Calculated properties

| crystal | symmetry | case | theory | volume [Å³/atom] |
|---|---|---|---|---|
| ordered Mg₀.₅Zn₀.₅O | #166 | - | DFT-PBE | 10 |
| ordered Mg₀.₅Cd₀.₂₅Zn₀.₂₅O | #156 | P3m1 ordered phase, 20% dissimilar pairs | MACE-MPA-0+D3(BJ) (machine-learned potential) | 13 |